1. Th2ReTc2Al in Cmcm: r2SCAN crystallographic density D_x 12.34 g/cc, decomposition energy (negative if stable) 32 meV per atom, E_coh 6.19 eV per atom, Fermi-level density of states 0.90 per eV per atom
2. B2 Rh3 Y1 in P6/mmm: r2SCAN crystallographic density D_x 8.87 g/cc, decomposition energy (negative if stable) 2 meV per atom, E_coh 6.24 eV per atom, Fermi-level density of states 0.37 per eV per atom
3. Cr1 O3 Sc1 in Pnma: r2SCAN+U crystallographic density D_x 4.83 g/cc, decomposition energy (negative if stable) 23 meV per atom
4. KLaF4 in I41/amd: r2SCAN crystallographic density D_x 4.13 g/cc, decomposition energy (negative if stable) 22 meV per atom, E_coh 5.39 eV per atom
5. B1 Mg1 Na1 O3 in P213: r2SCAN crystallographic density D_x 2.61 g/cc, decomposition energy (negative if stable) 9 meV per atom, E_coh 5.53 eV per atom
6. K1 Pd1 Sn1 in P4/nmm: r2SCAN crystallographic density D_x 4.93 g/cc, E_coh 3.17 eV per atom, Fermi-level density of states 0.294 per eV per atom
7. Al4 Ba1 S7 in P63mc: r2SCAN crystallographic density D_x 2.85 g/cc, E_coh 4.59 eV per atom
8. Al6 Ba1 Ge2 in P4/mmm: r2SCAN crystallographic density D_x 4.04 g/cc, decomposition energy (negative if stable) 101 meV per atom, E_coh 3.66 eV per atom, Fermi-level density of states 0.41 per eV per atom
9. OsSbP in Pmn21: vdW-DF3-opt2 crystallographic density D_x 10.47 g/cc, decomposition energy (negative if stable) 65 meV per atom
10. 6R-TaS2, NM calculation: r2SCAN+rVV10 crystallographic density D_x 7.02 g/cc, E_coh 6.03 eV per atom, Fermi-level density of states 0.536 per eV per atom [experiment: TaS2 (phase not stated): cohesive energy 5.87 eV per atom; TaS2 (β, hexagonal): density 7.05 g/cm³]
11. Cl4 Ga1 Li1 in P21/c: r2SCAN+D4 crystallographic density D_x 2.55 g/cc, decomposition energy (negative if stable) -45 meV per atom
12. B1 Na3 P2 in P21/c: r2SCAN+rVV10 crystallographic density D_x 1.75 g/cc, decomposition energy (negative if stable) 26 meV per atom, E_coh 3.25 eV per atom [experiment: density 1.696 g/cm³ (monoclinic, single crystal, X-ray density)]
13. In1 Li5 O4 in I-42m: r2SCAN+rVV10 crystallographic density D_x 3.56 g/cc, decomposition energy (negative if stable) 78 meV per atom, E_coh 4.14 eV per atom
14. SrTl5PbH in P4/nmm: r2SCAN+rVV10 crystallographic density D_x 10.01 g/cc, decomposition energy (negative if stable) 39 meV per atom, E_coh 2.59 eV per atom, Fermi-level density of states 0.36 per eV per atom
15. Cs2AgGaF6 in Fm-3m: r2SCAN+rVV10 crystallographic density D_x 5.57 g/cc, decomposition energy (negative if stable) -34 meV per atom, E_coh 4.06 eV per atom
16. Ag1 Pt5 Si1 in P4/mmm: r2SCAN crystallographic density D_x 16.86 g/cc, E_coh 5.45 eV per atom, Fermi-level density of states 0.73 per eV per atom
17. Ba2 Na5 O1 in I-4m2: r2SCAN+rVV10 crystallographic density D_x 2.18 g/cc, E_coh 2.29 eV per atom
18. F5 O4 P2 Sn1 in I4/m: r2SCAN+rVV10 crystallographic density D_x 2.77 g/cc, E_coh 4.67 eV per atom
19. H6 Li1 Rh1 Sr2 in P4/mmm: PBEsol crystallographic density D_x 4.53 g/cc, Fermi-level density of states 0.09 per eV per atom
20. two-layer pseudowollastonite (CaSiO3) in C2/c: r2SCAN crystallographic density D_x 2.92 g/cc, decomposition energy (negative if stable) 17 meV per atom, E_coh 6.31 eV per atom [experiment: density 2.905 g/cm³ (α, pseudowollastonite)]
21. Ag1 La1 O2 in R-3m: r2SCAN crystallographic density D_x 5.95 g/cc, decomposition energy (negative if stable) 23 meV per atom, E_coh 5.49 eV per atom
22. Cd1 F6 Zr1 in Fm-3m: r2SCAN crystallographic density D_x 3.48 g/cc, decomposition energy (negative if stable) 37 meV per atom, E_coh 4.94 eV per atom
23. B1 Be1 Ir1 Ni1 in P3m1: r2SCAN crystallographic density D_x 11.22 g/cc, E_coh 5.70 eV per atom, Fermi-level density of states 0.186 per eV per atom
24. Sr2Y3As3 in I4/mmm: r2SCAN crystallographic density D_x 4.29 g/cc, E_coh 4.38 eV per atom